WSnS₃Se (P3m1) / HSE06 (remark: doubtful: the step to a band edge, which was taken from another method's bands, may not hold here) / calculated minimum direct band gap 1.741 eV
BaAl₂ZrO₆ (barium aluminum zirconium oxide) (P4/mmm) / r2SCAN+rVV10 / calculated minimum direct band gap 2.526 eV